Formula, System, Theory, Remark, Result
Si(001)-(2×1)-Cl surface with SB steps (rebonded), "reaction GeH4(g) + Cl* → H* + GeH3Cl(g) (exchange with a surface group; the two bonds swap partners) at a surface Si atom that is rebonded to a step, in-plane supercell area 4.73 nm²", transition-state theory on r2SCAN+rVV10, not checked against measurements, "common logarithm of the barrier-crossing frequency per free site, in s⁻¹, from the gas at 1 Torr and 400 °C -8.1; common logarithm of the barrier-crossing frequency per free site, in s⁻¹, from the gas at 1 Torr and 600 °C -5.6; common logarithm of the barrier-crossing frequency per free site, in s⁻¹, from the gas at 1 Torr and 800 °C -3.9; common logarithm of the barrier-crossing frequency per free site, in s⁻¹, from the gas at 1 Torr and 1000 °C -2.7; lg(k/s⁻¹), adsorbed state → TS, at 400 °C -0.3"
"H-covered Si0.5Ge0.5(001)-2×1, strained to the lattice of Si (−2.0%)", "reaction SiCl2(g) + H* → SiHCl2* (insertion in a surface bond) at a surface Si atom, 2.36 nm² cell", transition-state theory on rev-vdW-DF2//r2SCAN+rVV10, not checked against measurements; one random arrangement of the alloy, "common logarithm of the barrier-crossing frequency per free site, in s⁻¹, from the gas at 1 Torr and 400 °C 0.0; common logarithm of the barrier-crossing frequency per free site, in s⁻¹, from the gas at 1 Torr and 600 °C 0.4; common logarithm of the barrier-crossing frequency per free site, in s⁻¹, from the gas at 1 Torr and 800 °C 0.6; common logarithm of the barrier-crossing frequency per free site, in s⁻¹, from the gas at 1 Torr and 1000 °C 0.8; lg(k/s⁻¹), adsorbed state → TS, at 400 °C 7.3; lg(k/s⁻¹), adsorbed state → TS, at 600 °C 8.4"
pristine AlN(10-10), "etch step CHF3(g) → CF2 (near the surface, with no covalent bond to it) + F (on 1 Al) + H (on 1 N) (CHF3 breaking its C-F bond), A_cell = 0.93 nm²", transition-state theory on HSE06-D3(BJ)//r2SCAN+rVV10, not checked against measurements, log10 of the elementary-step rate per free surface site in s⁻¹ from the gas at p = 1 Torr and T = 250 °C 4.7; log10 of the elementary-step rate per free surface site in s⁻¹ from the gas at p = 1 Torr and T = 600 °C 3.9; log₁₀[k(25 °C)/s⁻¹] for reaction from the adsorbed complex 7.4; log₁₀[k(250 °C)/s⁻¹] for reaction from the adsorbed complex 9.9; log₁₀[k(600 °C)/s⁻¹] for reaction from the adsorbed complex 11.3
low-cristobalite SiO2(101) carrying 4.9 single silanol (≡Si–OH) sites per nm², "etch step (*O)2Si(OH)2 + H2O(g) → (*O)Si(OH)3 + *OH (H2O breaking the Si-O back bond; once the site has reacted with 1 H2O), A_cell = 1.63 nm²", transition-state theory on rev-vdW-DF2//r2SCAN+rVV10, r2SCAN+rVV10 missed its lab check on barriers; a higher saddle may lie on the way, log10 of the elementary-step rate per free surface site in s⁻¹ from the gas at p = 1 Torr and T = 250 °C -4.8; log10 of the elementary-step rate per free surface site in s⁻¹ from the gas at p = 1 Torr and T = 600 °C -2.3; log₁₀[k(25 °C)/s⁻¹] for reaction from the adsorbed complex -9.3; log₁₀[k(250 °C)/s⁻¹] for reaction from the adsorbed complex -0.2; log₁₀[k(600 °C)/s⁻¹] for reaction from the adsorbed complex 4.6
hydrogen-covered (000-1) surface of 4H-SiC, "reaction Al(CH3)3(g) + H* → Al(CH3)2* + CH4(g) (exchange with a surface group; the two bonds swap partners) at a surface C atom, A_cell = 0.98 nm²", transition-state theory on rev-vdW-DF2//r2SCAN+rVV10, not checked against measurements, common logarithm of the reaction rate in s⁻¹ per open site under 1 Torr of reactant gas at 1100 °C -3.8; common logarithm of the reaction rate in s⁻¹ per open site under 1 Torr of reactant gas at 1350 °C -3.1; common logarithm of the reaction rate in s⁻¹ per open site under 1 Torr of reactant gas at 1600 °C -2.7; log10(kf/s⁻¹) at 1100 °C starting from the adsorbed pre-reaction complex 6.0; log10(kf/s⁻¹) at 1350 °C starting from the adsorbed pre-reaction complex 6.7
a-InGaZnO4 with 6.9 OH/nm², "reaction O-Ta(NMe2)4* + H2O → O-Ta(NMe2)3(OH)* + HNMe2 (co-reactant's ligand exchange; following O-H* + Ta(NMe2)5 → O-Ta(NMe2)4* + HNMe2; the grafted Ta is bonded to two O of the surface), in-plane supercell area 1.16 nm²", transition-state theory on RPBE//r2SCAN+rVV10, r2SCAN+rVV10 missed its lab check on barriers; a higher saddle may lie on the way; a lower path may exist; one patch of a glass that a learned potential made; the barrier may be largely the molecule's release from another site, "common logarithm of the barrier-crossing frequency per free site, in s⁻¹, from the gas at 1 Torr and 100 °C -13.9; common logarithm of the barrier-crossing frequency per free site, in s⁻¹, from the gas at 1 Torr and 200 °C -10.7; common logarithm of the barrier-crossing frequency per free site, in s⁻¹, from the gas at 1 Torr and 300 °C -8.6; common logarithm of the barrier-crossing frequency per free site, in s⁻¹, from the gas at 1 Torr and 400 °C -7.1; lg(k/s⁻¹), adsorbed state → TS, at 100 °C -4.5"
α-AlF3(01-12) at its sixfold site, "ligand transfer F* + TiCl4 → Cl* + TiFCl3, which hands Cl to a top Al atom (originally bonded to 6 F), 1.92 nm² cell", transition-state theory on HSE06-D3(BJ)//r2SCAN+rVV10, r2SCAN+rVV10 missed its lab check on barriers; a higher saddle may lie on the way; a lower path may exist; the products lie above the transition state, "log10 of the gas-surface reaction rate per open site in s⁻¹ at 1 Torr and 350 °C, gas phase as the initial state 1.2; log10 of the rate coefficient in s⁻¹ for crossing the activation barrier from the adsorbed state, 150 °C -2.6; log10 of the rate coefficient in s⁻¹ for crossing the activation barrier from the adsorbed state, 250 °C 0.6; log10 of the rate coefficient in s⁻¹ for crossing the activation barrier from the adsorbed state, 350 °C 2.7"
"H-covered Ge(110) surface, apart from the reacting sites", "reaction SiH4(g) → SiH3* + H* (dissociative adsorption) at two bonded surface atoms (bare Ge and bare Ge), in-plane supercell area 1.36 nm²", transition-state theory on RPBE//r2SCAN+rVV10, r2SCAN+rVV10 missed its lab check on barriers, "common logarithm of the barrier-crossing frequency per free site, in s⁻¹, from the gas at 1 Torr and 300 °C -6.7; common logarithm of the barrier-crossing frequency per free site, in s⁻¹, from the gas at 1 Torr and 400 °C -5.3; common logarithm of the barrier-crossing frequency per free site, in s⁻¹, from the gas at 1 Torr and 500 °C -4.2"
"NH2/NH-terminated β-Si3N4(0001) (6.0 NH2/nm², 6.0 NH/nm²)", "etch step (*N)2(*NH)SiCl + HF(g) → (*N)2SiClF···*NH2 (HF adding across the Si-N back bond (to *NH)), A_cell = 1.50 nm²", transition-state theory on r2SCAN+rVV10, this method missed its lab check on barriers, log10 of the elementary-step rate per free surface site in s⁻¹ from the gas at p = 1 Torr and T = 250 °C -5.4; log10 of the elementary-step rate per free surface site in s⁻¹ from the gas at p = 1 Torr and T = 600 °C -2.3; log₁₀[k(25 °C)/s⁻¹] for reaction from the adsorbed complex -13.6; log₁₀[k(250 °C)/s⁻¹] for reaction from the adsorbed complex -2.5; log₁₀[k(600 °C)/s⁻¹] for reaction from the adsorbed complex 3.5
hydroxylated α-Al2O3(0001) surface (15.3 bridging OH nm⁻²), "reaction O-H* + B2H6 → O-B2H5* + H2 (first ligand exchange), in-plane supercell area 1.37 nm²", transition-state theory on r2SCAN+rVV10, this method missed its lab check on barriers; a lower path may exist; other bonds change too, "common logarithm of the barrier-crossing frequency per free site, in s⁻¹, from the gas at 1 Torr and 100 °C -16.1; common logarithm of the barrier-crossing frequency per free site, in s⁻¹, from the gas at 1 Torr and 200 °C -12.3; common logarithm of the barrier-crossing frequency per free site, in s⁻¹, from the gas at 1 Torr and 300 °C -9.8; common logarithm of the barrier-crossing frequency per free site, in s⁻¹, from the gas at 1 Torr and 400 °C -8.0"
amorphous form of HfOF2, "ligand transfer F* + SiCl4 → Cl* + SiFCl3, which hands Cl to a top Hf atom (originally bonded to 6 F), 1.39 nm² slab cell", transition-state theory on r2SCAN+rVV10, this method missed its lab check on barriers; a higher saddle may lie on the way; one site of one small amorphous model, "log10 of the gas-surface reaction rate per open site in s⁻¹ at 1 Torr and 150 °C, gas phase as the initial state -4.6; log10 of the gas-surface reaction rate per open site in s⁻¹ at 1 Torr and 250 °C, gas phase as the initial state -3.6; log10 of the gas-surface reaction rate per open site in s⁻¹ at 1 Torr and 350 °C, gas phase as the initial state -2.8; log10 of the rate coefficient in s⁻¹ for crossing the activation barrier from the adsorbed state, 150 °C -0.9; log10 of the rate coefficient in s⁻¹ for crossing the activation barrier from the adsorbed state, 250 °C 1.6; log10 of the rate coefficient in s⁻¹ for crossing the activation barrier from the adsorbed state, 350 °C 3.2"
adsorbate-free Si(001)-(2×1), "reaction PH3(g) → PH2* + H* (dissociative adsorption; PH2 goes to the Si atom and H to the As atom) at the two atoms of one dimer (bare Si and bare As), in-plane supercell area 2.36 nm²", transition-state theory on r2SCAN+rVV10, this method missed its lab check on barriers; a higher saddle may lie on the way, "common logarithm of the barrier-crossing frequency per free site, in s⁻¹, from the gas at 1 Torr and 400 °C 2.0; common logarithm of the barrier-crossing frequency per free site, in s⁻¹, from the gas at 1 Torr and 600 °C 2.1; common logarithm of the barrier-crossing frequency per free site, in s⁻¹, from the gas at 1 Torr and 800 °C 2.3; common logarithm of the barrier-crossing frequency per free site, in s⁻¹, from the gas at 1 Torr and 1000 °C 2.4"